RuLiO3 (#47) by DFT-HSE06 → electronic density of states near the Fermi level (within about 0.2 eV) 0.241 states/eV per atom
Zr3Sn (#59) by HSEsol → electronic density of states near the Fermi level (within about 0.2 eV) 0.639 states/eV per atom